Simulation summary

When HfSc4N5 (Immm, no. 71) is calculated with r²SCAN+SOC (remark: doubtful: it includes the strain energy of another functional's geometry), the formation enthalpy is -2.2 eV atom⁻¹.
We ran LDA+U+SOC on the (11-20) facet of VCrTlI6 (P312, no. 149) (film thickness 3.5 Å) (remark: doubtful: a label or description may not fit the structure that was computed) and found that its ionisation energy is 6.0 eV.